DFT results

At the r²SCAN level, titanium aluminide [P4/mmm] (L1_0 phase under (100) equibiaxial tension with the out-of-plane stress relaxed) (remark: run without spin, though a magnetic state lies lower at the highest stress) shows an elastic strain energy per atom under a biaxial strain of 0.8% of 1.2 meV/atom, an elastic strain energy per atom under a biaxial strain of 2% of 6.9 meV/atom, an elastic strain energy per atom under a biaxial strain of 4% of 24.8 meV/atom, an elastic strain energy per atom under a biaxial strain of 6% of 52.1 meV/atom, an elastic strain energy per atom under a biaxial strain of 8% of 86.8 meV/atom and an elastic strain energy per atom under a biaxial strain of 9% of 105.9 meV/atom.
At the r²SCAN level, elemental silver [Fm-3m] (under [100] uniaxial tensile stress) (remark: past the first instability in r2SCAN) shows a strain energy at 42.5% tensile strain of 392.0 meV/atom.
According to r²SCAN, an ordered alloy formed by replacing 1 out of every 8 Ti atoms with Si in titanium mononitride [Fm-3m] (neutral Ti7SiN8 cell of symmetry Fm-3m, in tension along [100], other stresses relaxed) has a strain energy at 13.8% tensile strain of 177.1 meV/atom.
According to r²SCAN, tantalum trialuminide [I4/mmm] (D0₂₂-type, tensile strain along [100] with all other stress components relaxed) has a strain energy at 1% tensile strain of 1.1 meV/atom, a strain energy at 2.5% tensile strain of 6.8 meV/atom, a strain energy at 5% tensile strain of 26.6 meV/atom, a strain energy at 7.5% tensile strain of 58.2 meV/atom, a strain energy at 10% tensile strain of 99.5 meV/atom and a strain energy at 12.5% tensile strain of 148.4 meV/atom.
At the r²SCAN level, beryllium [P6<sub>3</sub>/mmc] (under [10-10] uniaxial tensile stress) shows a strain energy at 15% tensile strain of 137.6 meV/atom, a strain energy at 17.5% tensile strain of 176.3 meV/atom, a strain energy at 20% tensile strain of 215.8 meV/atom, a strain energy at 22.5% tensile strain of 255.2 meV/atom, a strain energy at 25% tensile strain of 294.1 meV/atom and a strain energy at 27.5% tensile strain of 332.1 meV/atom.
At the r²SCAN level, CoSi [P213] (B20 structure, in shear on (001) along [010], other stresses relaxed) shows an E<sub>strain</sub> at shear strain γ = 1.4% of 0.8 meV/atom, an E<sub>strain</sub> at shear strain γ = 3.5% of 5.3 meV/atom, an E<sub>strain</sub> at shear strain γ = 7% of 21.3 meV/atom, an E<sub>strain</sub> at shear strain γ = 10.5% of 46.7 meV/atom, an E<sub>strain</sub> at shear strain γ = 14% of 79.9 meV/atom and an E<sub>strain</sub> at shear strain γ = 15.8% of 98.6 meV/atom.
According to r²SCAN, barium tin oxide [Pm-3m] (cubic perovskite phase, loaded in tension along [111] under uniaxial-stress conditions) (remark: past the first instability in r2SCAN) has a strain energy at 27.5% tensile strain of 547.2 meV/atom, a strain energy at 30% tensile strain of 623.8 meV/atom, a strain energy at 32.5% tensile strain of 701.5 meV/atom, a strain energy at 35% tensile strain of 780.0 meV/atom, a strain energy at 37.5% tensile strain of 858.2 meV/atom and a strain energy at 40% tensile strain of 934.7 meV/atom.
According to r²SCAN, SiC [P63mc] (wurtzite structure, in shear on (10-10) along [-12-10], other stresses relaxed) has an E<sub>strain</sub> at shear strain γ = 21% of 276.4 meV/atom, an E<sub>strain</sub> at shear strain γ = 24.5% of 362.0 meV/atom, an E<sub>strain</sub> at shear strain γ = 28% of 452.2 meV/atom, an E<sub>strain</sub> at shear strain γ = 31.5% of 542.6 meV/atom and an E<sub>strain</sub> at shear strain γ = 35% of 630.0 meV/atom.
According to r²SCAN, hafnium mononitride [Fm-3m] (under [111] uniaxial tensile stress) has a strain energy at 15% tensile strain of 248.1 meV/atom and a strain energy at 17.5% tensile strain of 334.5 meV/atom.
At the r²SCAN level, hafnia [Pca2<sub>1</sub>] (polar orthorhombic cell, lattice parameters b < c < a, shear along [001] on (110), other stresses fully relaxed) shows an E<sub>strain</sub> at shear strain γ = 9.2% of 26.6 meV/atom.
At the r²SCAN level, SnO2 [P42/mnm] (rutile-type structure, in tension along [100], other stresses relaxed) shows a strain energy at 15% tensile strain of 104.5 meV/atom, a strain energy at 17.5% tensile strain of 139.5 meV/atom, a strain energy at 20% tensile strain of 177.7 meV/atom and a strain energy at 22.5% tensile strain of 218.5 meV/atom.
At the r²SCAN level, ZrN [Fm-3m] (in biaxial tension in (110), equal strains in the plane, free along its normal) (remark: past the first instability in r2SCAN) shows an elastic strain energy per atom under a biaxial strain of 10% of 317.0 meV/atom, an elastic strain energy per atom under a biaxial strain of 12% of 439.8 meV/atom, an elastic strain energy per atom under a biaxial strain of 14% of 576.3 meV/atom, an elastic strain energy per atom under a biaxial strain of 16% of 723.9 meV/atom, an elastic strain energy per atom under a biaxial strain of 18% of 880.5 meV/atom and an elastic strain energy per atom under a biaxial strain of 20% of 1044.0 meV/atom.
According to r²SCAN, indium(III) arsenide [F-43m] ([100] compression with full transverse and shear relaxation) has an elastic strain energy per atom under a compressive strain of 0.8% of 0.3 meV/atom, an elastic strain energy per atom under a compressive strain of 2% of 1.7 meV/atom, an elastic strain energy per atom under a compressive strain of 4% of 6.9 meV/atom, an elastic strain energy per atom under a compressive strain of 6% of 15.1 meV/atom, an elastic strain energy per atom under a compressive strain of 8% of 26.2 meV/atom and an elastic strain energy per atom under a compressive strain of 10% of 39.7 meV/atom.
According to r²SCAN, ZnSe [F-43m] (in shear on (111) along [1-10], other stresses relaxed) has an E<sub>strain</sub> at shear strain γ = 1.4% of 0.3 meV/atom, an E<sub>strain</sub> at shear strain γ = 3.5% of 2.0 meV/atom, an E<sub>strain</sub> at shear strain γ = 7% of 7.9 meV/atom, an E<sub>strain</sub> at shear strain γ = 10.5% of 17.6 meV/atom, an E<sub>strain</sub> at shear strain γ = 14% of 30.7 meV/atom and an E<sub>strain</sub> at shear strain γ = 17.5% of 47.0 meV/atom.
At the r²SCAN level, tungsten carbide [P-6m2] (WC-type crystal, [10-10] compressive loading, cell otherwise free to relax) shows an elastic strain energy per atom under a compressive strain of 12% of 358.7 meV/atom and an elastic strain energy per atom under a compressive strain of 14% of 495.4 meV/atom.
According to r²SCAN, disilicon dinitride oxide [Cmc2<sub>1</sub>] (sinoite structure, c < b < a convention, loaded in tension along [010], lateral stresses free to relax) has a strain energy at 15% tensile strain of 189.4 meV/atom, a strain energy at 17.5% tensile strain of 253.2 meV/atom, a strain energy at 20% tensile strain of 323.5 meV/atom, a strain energy at 22.5% tensile strain of 399.3 meV/atom, a strain energy at 25% tensile strain of 479.3 meV/atom and a strain energy at 27.5% tensile strain of 562.2 meV/atom.
According to r²SCAN, pentatungsten trisilicide [I4/mcm] (W<sub>5</sub>Si<sub>3</sub>-type crystal, [001] tensile test, cell otherwise free to relax) (remark: past the first instability in r2SCAN) has a strain energy at 37.5% tensile strain of 760.6 meV/atom, a strain energy at 40% tensile strain of 823.7 meV/atom, a strain energy at 42.5% tensile strain of 886.1 meV/atom and a strain energy at 45% tensile strain of 947.2 meV/atom.
At the r²SCAN level, an ordered alloy formed by replacing 1 out of every 8 Ga atoms with Mg in gallium(III) nitride [P6<sub>3</sub>mc] (WZ structure, P3m1 Ga<sub>7</sub>MgN<sub>8</sub> cell, charge state q = 0, tension ∥ [0001], other σ<sub>ij</sub> = 0) (remark: run without spin, though a magnetic state lies lower at the highest stress) shows a strain energy at 13.6% tensile strain of 178.8 meV/atom and a strain energy at 15% tensile strain of 209.1 meV/atom.
According to r²SCAN, gallium antimonide [F-43m] (sheared along [11-2] on (111), cell otherwise free to relax) has an E<sub>strain</sub> at shear strain γ = 1.4% of 0.5 meV/atom, an E<sub>strain</sub> at shear strain γ = 3.5% of 3.1 meV/atom, an E<sub>strain</sub> at shear strain γ = 7% of 11.9 meV/atom, an E<sub>strain</sub> at shear strain γ = 10.5% of 25.7 meV/atom, an E<sub>strain</sub> at shear strain γ = 14% of 43.9 meV/atom and an E<sub>strain</sub> at shear strain γ = 17.5% of 65.3 meV/atom.